We ran r2SCAN, for its lowest face on Sr6YAl(BO3)6 [R-3] and found that its surface energy γ is 1.01 J m⁻² and its ionisation energy (IE) for this crystal face is 5.28 eV.
We ran r²SCAN on hexagonal Mn10Si3Sb3 [P-62m] and found that its bulk elastic modulus is 94 GPa.
When tetragonal CsCdBi(001) surface [P4/nmm] is calculated with RPBE (remark: relaxed again to a c axis 7% longer than its try's), the ΔE_ads(CO) at the RPBE level is -0.10 eV, the ΔE_ads(COOH) at the RPBE level is 0.30 eV and the ΔE_CO* − ΔE_COOH* calculated with RPBE is -0.40 eV.
When Ba5CaIr4O18 [P1] is calculated with r²SCAN, the theoretical bandgap is 0.97 eV.
When ScCoSi [Pnma] is calculated with r²SCAN, the mean atomic volume is 14.5 Å³ per atom.
We ran r2SCAN+U on monoclinic Y2W2O7(010) surface [C2/m] and found that its energy of adsorption of NH3 at a metal or metalloid ion site is -1.58 eV.
We ran HSE06 on rhombohedral CdGa4As4S [R3m] and found that its theoretical bandgap is 1.24 eV.
As measured, CdFe2O4 (Fd-3m) has a formation enthalpy of -1065 kJ/mol (298 K). When spinel CdFe2O4 is calculated with HSE06, the formation enthalpy is -1.55 eV per atom.